DFT results

Calculations on Cd(Ga) (4-fold site) in Sr2ZnGa3Al4 (P-4m2, #115) (substituted fraction x = 1/12) with optB86b-vdW (remark: doubtful: it includes the strain energy of another functional's geometry) yield a substitution energy of 0.44 eV.

Calculations on the (11-20) surface plane of Fe7Co (P-6m2, #187) (6.1-Å-thick slab) with r2SCAN (remark: doubtful: this method may have relaxed the cell to another structure than the given one) yield a net moment of 2.74 μB/atom.

With r2SCAN, we obtain for the (11-20) surface plane of Al2B2P3As (P3m1, #156) (7.0-Å-thick slab) a surface energy of 0.41 J/m2.

Calculations on WPtNi (I4mm, #107) with LDA yield a density of states within about 0.2 eV of the Fermi level of 0.862 states/eV per atom and a mean Fermi velocity of 3.874 10⁵ m/s.

Calculations on Hg2Zn3SeTe4 (Cm, #8) with mBEEF (remark: doubtful: the gap is so narrow that the bands may be crossed or inverted) yield a theoretical band gap of 0.02 eV.

Calculations on Cd(Pt) in L12 Pt3Sn (substituted fraction x = 1/24) with r2SCAN yield a density of states within about 0.4 eV of the Fermi level of 0.295 states/eV per atom.

With r2SCAN+rVV10, we obtain for Lu substituting for Y in YTaN2 (R-3m) (1 in 7) a substitution energy of -0.14 eV.

With PBEsol, we obtain for CsKAs3 (Fmmm, #69) a highest zone-centre vibration of the computed cell of 283.6 cm⁻¹.

With LDA, we obtain for P(S) (site 1 of 2) in In8TeS2Se5 (P3m1, #156) (substituted fraction x = 1/6) (remark: doubtful) a net spin moment of the cell of 0.122 μB and a largest spin moment on one atom of 0.055 μB.

Calculations on MnFe2Ni3 (Amm2, #38) with PBEsol yield a net moment of 1.51 μB/atom.

With TM, we obtain for MgZn2Al2 (I4/mmm) a density of states within about 0.2 eV of the Fermi level of 0.283 states/eV per atom.

Calculations on La4SbSe2S (Fmmm, #69) with PET-MAD-S 1.6 (machine-learned potential) yield a volume of 29.3 Å³/atom.

Calculations on the (1 0 0) surface plane of BaCuGe3 (I4mm, #107) (4.5-Å-thick slab) with PET-OMat-S (machine-learned potential) yield a surface energy of 0.53 J/m2.

Calculations on Ge(Sn)[0] (site 1 of 2) in Ge2Si5C5Sn2 (R3m, #160) (42-site supercell, all Δμ = 0 relative to the elemental phases) with LDA (remark: doubtful: it includes the strain energy of another functional's geometry) yield a defect formation energy of -0.60 eV.

Calculations on Ti7Co6 (R-3m) with SevenNet-0 (machine-learned potential) yield a shear modulus (Hill average) of 32.74 GPa, a Young's modulus (Hill average) of 92.01 GPa, an elastic constant C11 of 219.1 GPa, an elastic constant C12 of 121.0 GPa, an elastic constant C13 of 129.5 GPa and an elastic constant C33 of 263.4 GPa.

With r2SCAN+SOC, we obtain for Hf3PdNiAuAl3 (P3, #143) a density of states within about 0.4 eV of the Fermi level of 0.482 states/eV per atom.

With HSE06, we obtain for the (010) surface of AgCdAlTe3 (Cm) (4.4 Å film) a theoretical smallest direct gap of 2.792 eV.

Calculations on the (1 0 0) surface plane of In2GaAsSb2 (I-4m2, #119) (6.6-Å-thick slab) with r2SCAN yield a mean distance to the nearest neighbour of 2.668 Å, a distance between the film's outermost nuclei of 5.078 Å and a shortest distance between two atoms of 2.641 Å.

Calculations on the (11-20) surface plane of Na4CdAs2 (R-3m, #166) (10.2-Å-thick slab) with r2SCAN+D3(BJ) (remark: doubtful: it includes the strain energy of another functional's geometry) yield a surface energy of 0.48 J/m2.

With HSE06, we obtain for the (0 1 0) surface plane of LaNb2O6 (C2/m, #12) (8.1-Å-thick slab) an electron affinity of 2.75 eV.

With HSE12s, we obtain for La2IrRhP2O2 (P-4m2) a density of states within about 0.4 eV of the Fermi level of 0.378 states/eV per atom.

With r2SCAN, we obtain for Zr(Y) (next to 2 As and 4 Se) in Y4AsSe3 (I4/mmm, #139) (substituted fraction x = 1/16) a density of states within about 0.4 eV of the Fermi level of 0.428 states/eV per atom.

Calculations on Sn(Se)[0] (site 2 of 2) in a sheet of Sn3S2Se4 (calculated in a cell of 27 atoms) with LDA (remark: doubtful) yield an electron affinity of 5.05 eV.

Calculations on the (10-10) surface plane of Pt2Pd7 (P-62m, #189) (13.1-Å-thick slab) with r2SCAN+SOC yield a density of states within about 0.2 eV of the Fermi level of 1.805 states/eV per atom.